{"compound": "SnSi2Ge3", "space_group": "I-4m2", "method": "DFT (PBE)", "compression modulus [GPa]": 63}
{"compound": "La2ThIr3Cd3", "space_group": "Amm2", "method": "PET-OMat-S (machine-learned potential)", "compression modulus [GPa]": 95}
{"compound": "BiSbTe3", "space_group": "P2/m", "method": "SevenNet-0+D3(BJ) (machine-learned potential)", "compression modulus [GPa]": 43}
{"compound": "CsK3I2Br2", "space_group": "I4/mmm", "method": "PET-OMat-S+D3(BJ) (machine-learned potential)", "compression modulus [GPa]": 13}